First-principles data

Formula  Symmetry  System  Functional  Remark  Result
HgAg2SiOSe3  No. 8  -  PBEsol  -  ΔHf -0.45 eV per atom
Ta2WMoSe8 (tantalum tungsten molybdenum selenide)  No. 156  S replacing Se (site 1 of 8), 1 in 24  HSE06+D3(BJ)  -  near-Fermi-level density of states (DOS, window half-width ≈ 0.4 eV) 0.286 states/eV per atom
MgNi4As2 (magnesium nickel arsenide)  No. 136  (001)-oriented surface, 3.7 Å film  r2SCAN+rVV10  -  near-Fermi-level density of states (DOS, window half-width ≈ 0.2 eV) 0.946 states/eV per atom
Fe2CoPt3 intermetallic  No. 65  -  SevenNet-0 (machine-learned potential)  -  ΔHf -0.11 eV per atom
Rb2TiF5 (rubidium titanium fluoride)  No. 71  (100)-oriented surface, 10.0 Å film  r2SCAN  -  mean nearest-neighbour distance 2.141 Å; extent of the slab's atomic coordinates along the surface normal 8.779 Å; smallest interatomic separation 1.881 Å
HfZr3Pd2 intermetallic  No. 99  (110)-oriented surface, 7.0 Å film  PET-MAD-S 1.6 (machine-learned potential)  -  surface energy γ 1.90 J/m2
Sr2CuO2Cl2  I4/mmm  Te substituting for Cl, 1 in 10  HSE06  doubtful  near-Fermi-level density of states (DOS, window half-width ≈ 0.4 eV) 0.140 states/eV per atom
KLiSO4  P63  Cl substituting for O (2-fold site), 1 in 24  r2SCAN+rVV10  -  total magnetic moment per cell 1 μB; largest local spin magnetic moment μ_spin 0.172 μB
Sn5Ge9 (tin germanide)  No. 44  -  LDA  -  near-Fermi-level density of states (DOS, window half-width ≈ 0.4 eV) 0.093 states/eV per atom
In2Zn3Ge3N8  No. 35  -  EV93  -  near-Fermi-level density of states (DOS, window half-width ≈ 0.4 eV) 0.079 states/eV per atom
Mn3WO6  R-3  neutral Mn interstitial, 40-atom cell  r2SCAN  not the ground state  total magnetic moment per cell 63 μB; largest local spin magnetic moment μ_spin 4.294 μB
Na2AuSn3 intermetallic  No. 194  neutral Sn antisite on the Au site, 24-atom cell  PBEsol  -  calculated energy gap between occupied and unoccupied states 0.000 eV